crystal; system; theory; remark; result
SiH3OC(CF3)(CHC(CF3)(O))(a) → SiH2OC(CF3)(CHC(CF3)(O))(a) + H(a) on rhodium(211); -; r²SCAN+rVV10//rev-vdW-DF2; "the same calculation in rev-vdW-DF2 missed its lab check; a much lower path may exist; it probably has a faster way to split; no saddle was found on the path; the slab's lower magnetic state isn't used; further bonds break past the saddle"; "Ea along the proposed path (from the adsorbed reactant) 2.41 eV; barrier along the proposed path, relative to the gas-phase reactant -0.60 eV"
SiH3(ads) → SiH2(ads) + H(ads) on Si-terminated tetragonal WSi2(112); -; r²SCAN+rVV10//rev-vdW-DF2; "the same calculation in rev-vdW-DF2 missed its lab check; no saddle, as the path falls straight to the products"; Ea along the proposed path (from the adsorbed reactant) 0.19 eV
reaction Ru(CH3)(Cp)* → Ru(Cp)* + CH3* on Ru(0001); -; r²SCAN+rVV10//rev-vdW-DF2; "the same calculation in rev-vdW-DF2 missed its lab check; no saddle, as the path falls straight to the products"; Ea along the proposed path (from the adsorbed reactant) 0.34 eV
elementary step SiClI* + * → SiI* + Cl* on C54-TiSi2(111) with Si termination; -; rev-vdW-DF2; "this method missed its lab check; no saddle was found on the path"; Ea along the proposed path (from the adsorbed reactant) 0.49 eV
the reaction Al(CH3CH(CH2)CH3)3Cl* → Al(CH3CH(CH2)CH3)3* + Cl* on Al-terminated θ-CuAl2(001); -; rev-vdW-DF2; "this method missed its lab check; no saddle was found on the path"; Ea along the proposed path (from the adsorbed reactant) 0.51 eV
the reaction Co(CH3C(O)CHC(CH2)O)(acac)2* → Co(acac)2* + CH3C(O)CHC(CH2)O* on Al/Co-terminated CoAl(110); acac: acetylacetonate; rev-vdW-DF2; "this method missed its lab check; close to its periodic image, so may depend on the cell's size; no saddle was found on the path"; Ea along the proposed path (from the adsorbed reactant) 0.19 eV
dissociation step *Al(CH3)F2 → *AlF2 + *CH3 on the (110) facet of Mo; -; optB88-vdW//rev-vdW-DF2; "the same calculation in rev-vdW-DF2 missed its lab check; no saddle, as the path falls straight to the products"; "Ea along the proposed path (from the adsorbed reactant) 0.16 eV; barrier along the proposed path, relative to the gas-phase reactant -1.69 eV"
the reaction SiHBr3* → SiBr3* + H* on Si-terminated NbSi2(10-12); -; r²SCAN+rVV10//rev-vdW-DF2; "the same calculation in rev-vdW-DF2 missed its lab check; no saddle was found on the path; the top lies below the separated reactants or products"; "Ea along the proposed path (from the adsorbed reactant) -0.03 eV; barrier along the proposed path, relative to the gas-phase reactant -0.49 eV"
SiClI* → SiCl* + I* on the Si-terminated NiSi2(111) surface; -; rev-vdW-DF2; "this method missed its lab check; no saddle, as the path falls straight to the products; the top lies below the separated reactants or products"; Ea along the proposed path (from the adsorbed reactant) -0.06 eV
formation of AlF2* and CH3CH(CH2)CH3* from Al(CH3CH(CH2)CH3)F2* on the Al3Ti(110) surface terminated by aluminum; -; RPBE//rev-vdW-DF2; "an earlier saddle may be higher; no saddle was found on the path"; "Ea along the proposed path (from the adsorbed reactant) 0.50 eV; barrier along the proposed path, relative to the gas-phase reactant -0.56 eV"
the reaction Al(CH3CH(CH2)CH3)(acac)* → Al(CH3CH(CH2)CH3)* + acac* on Al/Rh-terminated RhAl(110); acac: acetylacetonate; optB88-vdW//rev-vdW-DF2; "the same calculation in rev-vdW-DF2 missed its lab check; no saddle was found on the path"; Ea along the proposed path (from the adsorbed reactant) 1.34 eV
surface reaction Ru(CH3CH(CH2)CH3)Cl(CO)3(ads) → Ru(CH3C(CH2)CH3)Cl(CO)3(ads) + H(ads) on Al-terminated RuAl(100); -; optB88-vdW//rev-vdW-DF2; "the same calculation in rev-vdW-DF2 missed its lab check; the barrier may be too low, as DFT didn't follow the whole path; a much lower path may exist; no saddle was found on the path"; Ea along the proposed path (from the adsorbed reactant) 1.26 eV
the reaction Ni(iPr-amd)2* → Ni(iPr-amd)* + iPr-amd* on Al/Ni-terminated NiAl(110) precovered with 0.6 iPr-amd per nm²; 1.64 nm² cell, iPr-amd: N,N'-diisopropylacetamidinate; optB88-vdW//rev-vdW-DF2; "the same calculation in rev-vdW-DF2 missed its lab check on clean surfaces' barriers; the barrier may be far too high, as the top wasn't joined to the reactant; no saddle, as the path falls straight to the products"; Ea along the proposed path (from the adsorbed reactant) 0.31 eV
Al(C2H5)3Br(ads) → Al(C2H5)3(ads) + Br(ads) on Al3Sc(111) with mixed Al/Sc termination; -; RPBE//rev-vdW-DF2; no saddle was found on the path; Ea along the proposed path (from the adsorbed reactant) 0.05 eV
dissociation of adsorbed cyclo[C(CH3)(SiCl)CHCHCHCH] into adsorbed MeCp and SiCl on the Si-terminated (011) surface of PtSi (lattice parameters b < a < c); -; RPBE//rev-vdW-DF2; "the surface itself rearranges; no saddle, as the path falls straight to the products"; Ea along the proposed path (from the adsorbed reactant) 0.62 eV
formation of 2 H* from surface-bound H2 on the (111) facet of Ir with an adlayer of 3.1 acetylacetonate ligands per nm²; 1.61 nm² cell, acac: acetylacetonate; RPBE//rev-vdW-DF2; "an adsorbed state may be short-lived; only a state on top of the layer, and a chemisorbed one may have been missed; it may split as it lands; the layer has a lower arrangement that the search missed; the search may have missed a lower arrangement of the layer; no saddle, as the path falls straight to the products"; Ea along the proposed path (from the adsorbed reactant) 0.19 eV